DFT results

When the (010) surface plane of pyroxene-type BiGaO3 is calculated with HSE06, as a correction to r²SCAN+rVV10 (remark: about 1.9 eV more on a face of like energy), the HSE06 ionization potential is 5.33 eV and the depth of the HSE06 conduction band edge below the vacuum level at the most stable surface is 2.20 eV.
When the (010) surface plane of orthorhombic Ca3Mn2O7 (Cmc2_1) (atoms: as cut, against: InP) is calculated with HSE06, as a correction to r²SCAN, the HSE06 ionization potential is 7.60 eV and the E_vac − E_C (HSE06) is 4.92 eV.
We ran HSE06, as a correction to r²SCAN on the (110) surface plane of AlO6Ta2 (P4_2/mnm) (against: water) and found that its HSE06 ionization potential is 4.66 eV and its E_vac − E_C (HSE06) is 3.18 eV.
We ran HSE06, as a correction to r²SCAN+rVV10 on the (001) surface plane of Mg4O5V (I4/m) and found that its HSE06 ionization potential is 2.79 eV and its E_vac − E_C (HSE06) is -0.54 eV.
We ran HSE06, as a correction to r²SCAN on the (100) surface plane of GeO4Ti (Cmmm) and found that its HSE06 ionization potential is 8.63 eV and its E_vac − E_C (HSE06) is 5.73 eV.
When the (01-2) surface of Ho4Zr3O12 (P-1) is calculated with HSE06, as a correction to r²SCAN+rVV10 (remark: 4f levels left out), the HSE06 ionization potential is 7.43 eV and the E_vac − E_C (HSE06) is 1.58 eV.